First-principles data

We ran r2SCAN on AsBiCa4O (space group I4mm) (remark: signs depend on the cell's orientation) and found that its piezoelectric coefficient e15 is -0.02 C m⁻², its piezoelectric coefficient e31 is -0.03 C m⁻² and its piezoelectric coefficient e33 is 0.69 C m⁻².
When hole-type charge carriers in CaO8P2Ti (space group C2/m) is calculated with HSE06+SOC, the maximum S²σ/τ at room temperature is 16 ×10¹⁰ W/(m K² s), the maximum S²σ/τ at 600 K is 26 ×10¹⁰ W/(m K² s) and the maximum S²σ/τ at 900 K is 31 ×10¹⁰ W/(m K² s).
When BSF (space group P21/m) (at 600 K) is calculated with r²SCAN+rVV10, the lattice thermal conductivity is 2.9 W/(m·K), the isotopically pure κ_ph is 3.0 W/(m·K), the lattice thermal conductivity including grain-boundary scattering (100 nm grains) is 2.7 W/(m·K), the lattice thermal diffusivity is 1.2 mm²/s, the constant-volume heat capacity is 2.46 MJ/(m³ K) and the heat-capacity-weighted anharmonic linewidth-to-frequency ratio in percent is 6.1.
When O3Sr (space group Aea2) is calculated with r2SCAN, the n_a is 1.686, the refractive index n_b (E ∥ b) is 1.730 and the n_c is 1.654.
We ran r²SCAN+U on B2CrO6Y (space group R-3) and found that its E_f is -3.0 eV/atom.
We ran r2SCAN on BaGaPO (space group P3m1) (at 300 K) and found that its cubic anharmonic force as a percentage of the harmonic force at classical thermal displacements is 19, its percent of heat-carrying phonon scattering due to four-phonon processes is 10 and its 100 × κ_C/(κ_P + κ_C) is 2.
We ran r²SCAN+rVV10 on Ba3Ta2S8 (space group R-3m) (remark: has imaginary modes; without LO-TO splitting) and found that its highest-frequency Γ mode without LO–TO splitting is 480 cm^-1.
When β-Ga2O3 (T = 600 K) is calculated with r2SCAN, the lattice thermal conductivity (κ_l) along [100] is 6.2 W/(m·K), the κ_ph ∥ b is 10 W/(m·K) and the lattice thermal conductivity along the c axis is 7.6 W/(m·K).
We ran r2SCAN on Ga7InO12 (space group P-1) and found that its largest ω_LO among the polar modes is 786 cm^-1.
We ran PBEsol on MnRh4 (space group I4/m) and found that its resistivity ρ_a at room temperature is 23 μΩ cm and its resistivity ρ_c at room temperature is 25 μΩ cm.
When Pd3In7 (space group Im-3m) (at 300 K) is calculated with r2SCAN, the ω at 50% κ_ph accumulation is 28 cm^-1 and the ω at 90% κ_ph accumulation is 78 cm^-1.
When conduction-band electrons in Cu2MgS2Se2Si (space group C2) is calculated with r²SCAN+SOC, the Seebeck coefficient (1e+18 cm⁻³ doping, 300 K) is -301 μV K⁻¹, the Seebeck coefficient (1e+19 cm⁻³ doping, 300 K) is -127 μV K⁻¹ and the Seebeck coefficient (1e+20 cm⁻³ doping, 300 K) is -34 μV K⁻¹.